At the r2SCAN level, AsBa₄ITe₂ (space group No. 139) (lattice parameters set to Ba₄SbTe₂I values) shows an orientationally averaged effective hole mass (harmonic average) of 0.601 m_e, a Voigt–Reuss–Hill shear modulus of 15.42 GPa, a Hill Young's modulus E_H of 38.08 GPa, an elastic constant C11 of 57.83 GPa and an elastic constant C12 of 7.94 GPa. At the HSE06 level, Cl₆CsP (space group No. 216) (remark: doubtful) shows an orientationally averaged effective hole mass (harmonic average) of 3.472 m_e. At the GLLB-SC level, C₂₈H₂₆Si₂ (space group No. 2) (remark: doubtful) shows an orientationally averaged effective hole mass (harmonic average) of 3.449 m_e. At the mBEEF level, AsB₄NP₂ (space group No. 156) shows an orientationally averaged effective hole mass (harmonic average) of 0.336 m_e. At the vdW-DF2 level, F₆SnSr (space group No. 166) shows an orientationally averaged effective hole mass (harmonic average) of 2.880 m_e. At the SCAN+rVV10 level, GaSCl (space group Amm2) shows an orientationally averaged effective hole mass (harmonic average) of 1.544 m_e. According to r2SCAN+D3(BJ), C₄H₅IN₂O (space group No. 2) ((010) biaxial strain, ε = -3%) has an orientationally averaged effective hole mass (harmonic average) of 3.024 m_e, an energy difference ΔE with respect to the unstrained lattice of 2.010 meV per atom and a mean in-plane normal stress in the tension-positive convention of -0.978 GPa. At the TM level, Al₂BCu₄InS₈ (space group No. 5) ((001) biaxial strain, ε = -1%) shows an orientationally averaged effective hole mass (harmonic average) of 0.906 m_e. According to HSE12, GeLi₂Te₃ (space group No. 8) (Cm atomic arrangement) has an orientationally averaged effective hole mass (harmonic average) of 0.264 m_e. At the HISS level, Ba₂MnO₈P₂ (space group No. 12) ((001) biaxial strain, ε = -1.6%) shows an orientationally averaged effective hole mass (harmonic average) of 1.784 m_e, a largest on-site spin moment of 4.354 Bohr magnetons, an energy difference ΔE with respect to the unstrained lattice of 4.241 meV per atom and a mean in-plane normal stress in the tension-positive convention of -2.670 GPa. According to LDA, C8H4As2 (space group P21/c) has an orientationally averaged effective hole mass (harmonic average) of 1.565 m_e. According to rev-vdW-DF2, lead oxalate (space group No. 15) (+1.6% (010) biaxial strain, out-of-plane dimension fixed) has an orientationally averaged effective hole mass (harmonic average) of 1.722 m_e, an energy difference ΔE with respect to the unstrained lattice of 1.159 meV per atom and a mean in-plane normal stress in the tension-positive convention of 1.272 GPa. According to PBEsol, CdGa₄P₄Se (space group No. 160) has an orientationally averaged effective hole mass (harmonic average) of 0.225 m_e. At the HSE06+D3(BJ) level, C₂H₆Hg (space group No. 14) (remark: doubtful) shows an orientationally averaged effective hole mass (harmonic average) of 2.520 m_e. According to LDA+SOC, bcc Ar (space group Im-3m) (remark: doubtful) has an orientationally averaged effective hole mass (harmonic average) of 3.482 m_e. At the TM level, Cl₆Mg₂Pb (space group No. 162) (+3% (0001) biaxial strain, out-of-plane dimension fixed) (remark: doubtful) shows an orientationally averaged effective hole mass (harmonic average) of 1.187 m_e. According to r2SCAN, Ruddlesden-Popper Ba2ZrO4 (space group I4/mmm) (+4.5% shear strain between [001] and [100]) (remark: doubtful) has an orientationally averaged effective hole mass (harmonic average) of 1.636 m_e. At the r2SCAN+D3(BJ) level, Pt₂S₂Se₄Zr (space group No. 8) (remark: doubtful) shows an orientationally averaged effective hole mass (harmonic average) of 0.937 m_e. According to r2SCAN, CaCuSbTe₃ (space group No. 11) (remark: doubtful) has an orientationally averaged effective hole mass (harmonic average) of 0.716 m_e. According to r2SCAN+D3(BJ), C₆NH₆Br₃ (space group No. 11) (-3% (001) biaxial strain, out-of-plane dimension fixed) (remark: doubtful) has an orientationally averaged effective hole mass (harmonic average) of 2.462 m_e. At the r2SCAN level, BaBe2ZnB2O6F2 (space group P-3) (remark: doubtful) shows an orientationally averaged effective hole mass (harmonic average) of 2.156 m_e. According to TM, Ba₂BiLaO₆ (space group No. 148) (remark: doubtful) has an orientationally averaged effective hole mass (harmonic average) of 1.545 m_e. According to AM05, Br₆HfHg₃Se₂ (space group No. 14) (+3.38% [100]/[010] shear strain) (remark: doubtful) has an orientationally averaged effective hole mass (harmonic average) of 2.506 m_e. At the LDA level, AgGaSe2 (space group Ibam) shows an orientationally averaged effective hole mass (harmonic average) of 0.710 m_e. According to TASK, Ba₂CaF₆ (space group No. 139) (remark: doubtful) has an orientationally averaged effective hole mass (harmonic average) of 4.693 m_e. At the rSCAN level, C₉Ca₉SeTe₂ (space group No. 189) shows an orientationally averaged effective hole mass (harmonic average) of 0.489 m_e. At the PBEsol level, BaTiSe3 (space group P3m1) (on the lattice of BaTiS3) shows an orientationally averaged effective hole mass (harmonic average) of 0.895 m_e. According to HSE06, ClCs₂F₃Pd (space group No. 38) (remark: doubtful) has an orientationally averaged effective hole mass (harmonic average) of 3.267 m_e. According to r2SCAN, AgCNSe (space group Pnnm) has an orientationally averaged effective hole mass (harmonic average) of 0.696 m_e. At the LDA level, rhombohedral double perovskite Ba₂BiO₆Ta (remark: doubtful) shows an orientationally averaged effective hole mass (harmonic average) of 0.400 m_e. According to r2SCAN+D3(BJ), C₄H₉N (space group No. 14) (remark: doubtful) has an orientationally averaged effective hole mass (harmonic average) of 3.075 m_e. At the LDA level, LiNa₂SbSe₄ (space group No. 82) shows an orientationally averaged effective hole mass (harmonic average) of 0.870 m_e.